Te4 V1 [P4/nbm, tetragonal] | TM | net moment 0.24 μB/atom
Ag1 Co1 Ru1 [P2/m, monoclinic] | r2SCAN | net moment 1.09 μB/atom
Co2 Ni3 Pt5 [C2/m, monoclinic] | r2SCAN | net moment 0.89 μB/atom
Co8 Ni4 Pd1 Pt3 [P3m1, trigonal] | PBEsol | net moment 1.09 μB/atom
Co1 Ni2 Zn1 [R-3m, rhombohedral], (11-20) slab, 3.8 Å film | r2SCAN | net moment 0.82 μB/atom
Ba1 Fe1 P2 W1 [I-4m2, tetragonal] | LDA | net moment 0.39 μB/atom
Cs4 O4 Rh1 [C2/m, monoclinic] | r2SCAN+D3(BJ)-ATM | net moment 0.33 μB/atom
Cr1 K1 Te2 [R-3m, rhombohedral] | PBEsol | net moment 0.75 μB/atom
Mn2FeB2 [P4/mbm], (101) surface, 5.1 Å film | PBEsol | net moment 1.02 μB/atom
Cr1 F6 Na1 [Fm-3m, cubic], (001) slab, 8.1 Å film | HSE06 | net moment 0.12 μB/atom
Co3 Mn4 Rh1 [I4/mmm, tetragonal], (100) slab, 4.0 Å film | BEEF-vdW | net moment 2.77 μB/atom
Ga2 Mn1 Rh3 [P-3m1, trigonal] | HSEsol | net moment 0.80 μB/atom
Co2 Ru3 [P-3m1, trigonal] | HSE06 | net moment 0.97 μB/atom
V2Fe3Al, (101) film, about 11 Å thick ({310} on the underlying cubic axes), with Ni for the outermost Fe | r2SCAN (remark: doubtful) | net moment 0.06 μB/atom
potassium manganese trichloride [P21/m, monoclinic] | HSE06 (remark: not the ground state) | net moment 1.00 μB/atom
Co3 Ir6 Sc2 Zr1 [C2/m, monoclinic] | LDA | net moment 0.16 μB/atom
UBi2 [P4/nmm], (101) surface, 7.9 Å film | PBEsol (remark: not the ground state; doubtful) | net moment 0.08 μB/atom
Co1 Ni2 Pt1 [P4mm, tetragonal], (110) slab, 5.5 Å film | HSE06 | net moment 1.12 μB/atom
Cs2Rb2RhO4 [Cm] | LDA (remark: doubtful: the run may have ended in a false, metastable or unconverged electronic or spin state) | net moment 0.01 μB/atom
Al5 Mn1 [P-62m, hexagonal], (10-10) slab, 4.0 Å film | HSE06 | net moment 0.56 μB/atom
Fe3 Mn3 Ni4 [P4/mmm, tetragonal], (110) slab, 5.2 Å film | HSE06 | net moment 2.47 μB/atom
VSn4Se10 [C2/m] | HSE03 | net moment 0.07 μB/atom
Ru3 Si2 V1 [P4/mmm, tetragonal], (110) slab, 6.2 Å film | r2SCAN | net moment 0.00 μB/atom
Co1 Cu1 La2 O6 [R-3, rhombohedral], (11-20) slab, 10.9 Å film | PBEsol (remark: doubtful: the cell isn't fully relaxed) | net moment 0.17 μB/atom